{"compound": "ErTi₂Fe₉", "space_group": "R3̄m, No. 166", "method": "r2SCAN", "mean formation energy of a set of vacancies [eV]": 2.21}
{"compound": "Mn₆Fe₇", "space_group": "R3̄m, No. 166", "method": "r2SCAN", "mean formation energy of a set of vacancies [eV]": 1.72}
{"compound": "Sr₂Ag₆In", "space_group": "Cmcm, No. 63", "method": "r2SCAN", "mean formation energy of a set of vacancies [eV]": 0.79}
{"compound": "Cu₁₅Al₄Sn", "space_group": "P4/mmm, No. 123", "method": "r2SCAN", "mean formation energy of a set of vacancies [eV]": 0.20}